First-principles data

compound & space group & case & theory & remark & result \\
\hline
Au$_6$MnTi & P4/mmm, No. 123 & - & WC & - & net magnetic moment μ 0.73 μB/atom \\
Fe3Sn2 & R-3m & +1.5% biaxial strain in the (0001) plane & MACE-MPA-0 (machine-learned potential) & - & E$_{strain}$ 3.927 meV/atom; average in-plane stress (tensile positive) 2.456 GPa \\
LuAlO$_3$ (lutetium orthoaluminate) & R3m, No. 160 & - & DFT (PBEsol) & - & calculated minimum direct band gap 4.556 eV \\
CoMnRhSi & F$\bar{4}$3m, No. 216 & biaxially strained by -1% in the (001) plane & DFT (LDA) & - & net magnetic moment μ 1.23 μB/atom \\
Cd$_2$SeTe$_3$Zn$_2$ & Amm2, No. 38 & - & DFT (r2SCAN) & - & photon energy at which the absorption coefficient reaches 10 μm⁻¹ 2.590 eV; power reflection coefficient at 589 nm 26.06 %; refractive index n (λ = 589 nm) 3.075; optical constant k at λ = 589 nm 0.173; refractive index n (λ = 193 nm) 1.842; optical constant k at λ = 193 nm 2.217 \\
Mg$_3$S$_5$SeZn$_3$ & P1, No. 1 & uniaxial strain ε = +2.4% along [100] & DFT (PBEsol) & - & electron band mass 0.20 m₀ \\
Mo$_2$S$_6$Ti & P$\bar{3}$1m, No. 162 & using the TiSn$_2$S$_6$ cell parameters & hybrid DFT (HSE06) & - & calculated E$_{gap}$ 0.00 eV \\
GaGeNb$_6$ & Pm$\bar{3}$, No. 200 & - & AM05 & doubtful: it includes the strain energy of another functional's geometry & E$_{form}$ -0.27 eV/atom \\